Computed values

## Ga vacancy near the interface between Al2O3 and As-terminated In0.5Ga0.5As(001), 5.4 Å beneath the top (001) surface of In0.5Ga0.5As, As-terminated, in contact with Al2O3, interface 1
DFT-HSE06 results
remark: one site in one model; shallow levels aren't counted; the defect moves or rebonds away from this site
stable charge state across the In0.5Ga0.5As band gap: 1 e

## Ga vacancy near the pseudomorphic In0.5Ga0.5As/InP(001) interface, 8.1 Å from the interface 1 plane, in In0.5Ga0.5As, coordinated to 4 As
DFT-HSE06 results
remark: one site in one model; shallow levels aren't counted; the defect moves or rebonds away from this site
stable charge state across the In0.5Ga0.5As band gap: 1 e